DFT results

| crystal | space group | system | theory | remark | result |
|---|---|---|---|---|---|
| InAl6Sb7 | R3m, no. 160 | neutral Sb vacancy (site 6 of 7), 42 atoms per supercell | DD-PBE0 | doubtful: the step to a band edge, which was taken from another method's bands, may not hold here | calculated HOMO-LUMO gap 0.000 eV |
| MgTi4N5 | Immm | (001) surface, 22.4 Å film | PBEsol | - | electron work function 3.34 eV |